Calculated properties

[r2SCAN molecular dynamics] (2×1)-reconstructed silicon (100) surface with one bromine atom bonded to each dimer atom, one impact of a neutral 25 eV Ar atom, 0° incidence, targeted 0.1 Å from the center of the widest gap between the uppermost atoms, passing 1.90 Å from Si at −1.2 Å and 0.15 Å from Si at −2.5 Å relative to the top, 0 K slab (remark: one trajectory, not a mean): closest approach d_min of the incident particle to any Br atom = 2.61 Å, closest approach d_min of the incident particle to any Si atom = 1.62 Å, peak recoil kinetic energy of any single Si atom in the slab = 11.69 eV, peak recoil kinetic energy of any single Br atom in the slab = 0.16 eV